Calculated properties

| Formula | Space group | Case | Theory | Remark | Net moment [μB per atom] |
|---|---|---|---|---|---|
| BaCu<sub>3</sub>O<sub>4</sub> | Cmmm | - | DFT (PBEsol) | doubtful | 0.06 |
| Rb2MoOCl5 | I4mm | - | DFT-LDA | - | 0.11 |
| Co<sub>4</sub>Pd<sub>5</sub>Ni | P2/m | - | BEEF-vdW | - | 0.98 |
| GdGa<sub>2</sub> | P6/mmm | - | r2SCAN meta-GGA | - | 2.42 |
| MnRu<sub>4</sub>Pb<sub>3</sub> | I4/mmm | - | DFT (PBEsol) | - | 0.00 |
| BaCuMnTe<sub>3</sub> | P2<sub>1</sub>/m | with the lattice vectors of BaCuMnSe<sub>3</sub> | HSE06 hybrid DFT | doubtful: the run may have ended in a false, metastable or unconverged electronic or spin state | 0.33 |
| Ta<sub>5</sub>Mn<sub>4</sub>Fe | P4/mmm | - | r2SCAN meta-GGA | - | 0.08 |
| YFe<sub>4</sub>Cu<sub>3</sub>O<sub>12</sub> | Im-3 | parallel spins | DFT (PBEsol) | doubtful | 0.34 |
| CoRu2Ag | P4/mmm | - | DFT (PBEsol) | doubtful | 0.19 |
| Mg<sub>2</sub>Sc<sub>2</sub>MnS<sub>6</sub> | C2/m | - | TASK | - | 0.45 |
| PuSbTe | P4/nmm | - | PBEsol+SOC | - | 1.52 |
| corundum-type V<sub>2</sub>O<sub>3</sub> | - | shear strain of +2.25% between the [0001] and [11-20] directions | optB88-vdW | - | 0.77 |
| Cs<sub>2</sub>LiCrH<sub>6</sub> | P-3m1 | ferromagnetic (0001) sheets with alternating magnetization | r2SCAN meta-GGA | - | 0.00 |
| Ag<sub>2</sub>CuF<sub>4</sub> | Cmce | under biaxial strain of -0.5% in the (001) plane | PBEsol+U+D3(BJ) | - | 0.14 |
| WTaCo<sub>8</sub>Al<sub>2</sub> | P3m1 | - | HSE06 hybrid DFT | - | 1.21 |
| RuCo<sub>5</sub> | Cmmm | - | DFT (PBEsol) | - | 0.97 |